DD-r²SCAN + one-dimensional multiphonon theory with HSE06 coupling predicts that the point defect C(S) in 2H-MoS2 in P6_3/mmc (total magnetic moment 0 μB for q = 0 and 1 μB for q = -1) (remark: from an extrapolated curve; other routes probably dominate; such values missed their lab check badly, and real capture can be far faster) has an electron-capture cross section of the 0 charge state at 300 K, direct multiphonon process of 8.4e-21 cm² and a hole-capture cross section of the -1 charge state at 300 K, direct multiphonon process of 1.4e-17 cm².
HSE06 ΔSCF predicts that an Al atom (bonded to 5 O at 1.79 to 2.04 Å; 1.9 Å from the defect's centre; 5.0 Å into the amorphous Al2O3 from the interface) at an O vacancy (charge 0; 4.3 Å into the amorphous Al2O3 from the interface) in a stack of a-Al2O3/a-InGaZnO4 stack (remark: atoms' shifts narrowly missed their lab check; one small model of the interface; the frozen core made Al's shifts 12% off in test molecules) has an Al 2p binding energy shift with respect to the same atom without the defect of -0.53 eV.
ωB97X-D3(BJ) predicts that Ti(CH3O)3Cl + CH3OH → Ti(CH3O)4 + HCl (gas-phase protonolysis) has a S(TS) − S(separated reactants) at 298 K and 1 bar on the singlet spin surface of -161.3 J/(mol K) and a ZPE contribution to ΔH‡ relative to the separated reactants on the singlet surface of -8.6 kJ mol⁻¹.
LAK on r²SCAN geometries predicts that an O atom (bonded to 1 In, 1 Ga and 1 Zn; 3.24 Å from the defect) at interstitial H (charge -1; as H on metal; nearest metals Zn at 1.7 Å, Ga at 2.0 Å, Zn at 2.0 Å, Ga at 3.1 Å and Zn at 3.2 Å) in amorphous InGaZnO_x (In/Ga/Zn molar ratio 2/1/2) (remark: such values missed their lab check; a learned potential made the glass; usually not the lowest form at this charge) has a C_Q (e²qQ/h) of ¹⁷O of 4.66 MHz.
harmonic transition-state theory on optB88-vdW//rev-vdW-DF2 gives decomposition of adsorbed HCOOH to adsorbed HCO and adsorbed OH on Mo(110) with 10.7 preadsorbed O atoms per nm² (supercell area of 1.12 nm²) (remark: the same calculation in rev-vdW-DF2 missed its lab check on clean surfaces' barriers; the layer has a lower arrangement that the search missed; the barrier may be far too high, as the path may not begin at the reactant's lowest pose; counts from the reactant's rearranged layer; the top may be too high, as its layer is in a higher form than the reactant's; any barrier to entering the layer is left out) a log10 of the reactive sticking coefficient at 300 °C, neglecting site blocking by the layer of -0.1.
r²SCAN on HSE06 geometries predicts that the point defect Pt(Al) in AlN (charge 0, spin 3/2, about C3v symmetry, nucleus: N with 3 Al at 1.87 to 1.88 Å and 1 Pt at 2.09 Å, 2.09 Å from the atom with the most spin, mean of 3 alike) has a ¹⁴N NQCC of 2.55 MHz and a spin-up minus spin-down electron count in the atom's Voronoi cell of 0.300 electrons.
r²SCAN on HSE06 geometries gives Re on Ga's site in wurtzite GaN in P63mc (charge +2, spin 1, about C3v symmetry, nucleus: Ga with 4 N at 1.92 to 2.02 Å, 3.25 Å from the atom with the most spin, mean of 6 alike) (remark: the isotropic part lacks core polarization; in a test radical the isotropic part was over 25% off the all-electron value) a ⁶⁹Ga isotropic hyperfine coupling of 44.8 MHz and a ⁶⁹Ga anisotropic hyperfine parameter b (A∥ = a + 2b) of 3.48 MHz.
r²SCAN+rVV10 predicts that C2H5SH(ads) on clean Ni(100) (adsorbed without dissociation, 1.04/nm²) (remark: at best metastable, as a reacted form is lower in r2SCAN+rVV10) has a net Bader charge of the adsorbate of 0.02 e, a ΔΦ of -1.16 eV and a size of the Hirshfeld-partitioned spin moment on the adsorbed species of 0.01 μB.
ωB97M-V/SMD//B3LYP-D4 predicts that the water-phase oxidation of Ge-H in the SiGe model cluster Ge(SiH3)3-H by H2O2 with NH3 (one-step oxidation mechanism, with 3 additional explicit waters, etchant as a preformed complex at 1 M) (remark: this method missed its lab check; B3LYP-D4 and ωB97M-V disagree, so the saddle may be misplaced; probably too high, as this functional overestimates saddles with a long O-O bond; ωB97M-V's barriers for Ge and SiGe are far above those from measured etch rates) has a gas-phase ΔE_el part of the activation Gibbs energy at 25 °C of 137.7 kJ mol⁻¹, a continuum solvation contribution to the Gibbs energy of activation at 25 °C of -34.6 kJ mol⁻¹, a zero-point energy contribution to the Gibbs free energy of activation at 25 °C of -3.8 kJ mol⁻¹, a thermal enthalpy part of the Gibbs energy barrier at 25 °C of 1.6 kJ mol⁻¹ and an entropic component of the activation free energy (−TΔS, 25 °C) of 51.2 kJ mol⁻¹.
DFT-r2SCAN predicts that Ti-doped Σ5 (210)[001] symmetric tilt grain boundary of bcc W (most favorable segregation site, 1 solute per 0.90 nm²) has a smallest Ti-W spacing around the Ti solute of 2.76 Å, a Q_Bader(Ti solute) of 1.31 e and a Voronoi atomic volume of segregated Ti of 18.4 Å^3.
r²SCAN+rVV10 gives the etch step (*Si)2(*SiH)SiH + H2O2(g) → (*Si)(*SiH)SiH(OH) + *Si(OH) (H2O2 breaking the Si-Si back bond; doped with P; P in place of a subsurface Si, two bonds from the site) on Si(100)-(2×1), with one H on each dimer atom (1.18 nm² cell) (remark: a state is metallic, and so sensitive to the k-mesh; for very heavy doping, and the dopant's effect is uncertain by about 0.1 eV) a product Si–O bond length (shorter of the two newly formed bonds) of 1.68 Å and a new Si–O bond length in the final state, longer of the two of 1.72 Å.
DD-RSH-CAM predicts that the point defect Ru(Zn) in tetragonal ZnMgSe2 in P-4m2 (ordered alloy) (remark: less sure for a partly filled d or f shell) has a double donor level (+1/+2) above E_v of 0.31 eV, a double donor level (+1/+2) below E_c of 3.44 eV, a donor level (0/+1) above E_v of 1.05 eV, a donor level (0/+1) below E_c of 2.70 eV, an acceptor level (−1/0) above E_v of 2.82 eV and an acceptor level (−1/0) below E_c of 0.93 eV.